- Si0.5Ge0.5(100), with OH on each dimer's Si and H on its Ge, on alternate sides of the row, after replacing 3.3 OH per nm² by Cl, cell area 1.23 nm²: r2SCAN+rVV10 (remark: from a provisional projection; one random arrangement of the alloy) mean back-bond ICOHP before the modification step for surface silicon that takes up 1 added Cl (only bonds to germanium and silicon that remain intact) -5.37 eV, ICOHP averaged over the intact back bonds from surface Si carrying 1 added Cl to its Ge and Si neighbors, after modification -5.29 eV